Simulation summary

1. Sn6Si5C (Cm): N12 density of states within about 0.4 eV of the Fermi level 0.142 states/eV per atom
2. PdAl2 (Fm-3m), Li substituting for Pd, 1 in 8: TM density of states within about 0.4 eV of the Fermi level 0.396 states/eV per atom
3. tetragonal BaLa4FeCu4O13 (#83): DFT (PBEsol) density of states within about 0.4 eV of the Fermi level 0.279 states/eV per atom, spin polarisation near the Fermi level -34.81 %, largest spin moment on one atom 2.687 μB
4. Pt3Pd7 (P-1), Ag substituting for Pd (site 1 of 4), 1 in 21: r2SCAN meta-GGA density of states within about 0.4 eV of the Fermi level 1.522 states/eV per atom